Calculated properties

Formula	Space group	Case	Method	Result
LiBa₂NiO₄	I4̄, tetragonal	-	r2SCAN+U	calculated minimum direct band gap 1.96 eV
Ce₂SeF₄	R3̄m, rhombohedral	-	r2SCAN	theoretical density 6.29 g/cm³; decomposition energy (negative if stable) -4 meV per atom; cohesive energy Ec 5.90 eV atom⁻¹
Sr2Ca2Mn3O9	Imm2	-	PBE+U	theoretical density 4.57 g/cm³
V₂W₃GeC₄	P6̄m2, hexagonal	spin polarization neglected	r2SCAN	enthalpy of formation -0.25 eV atom⁻¹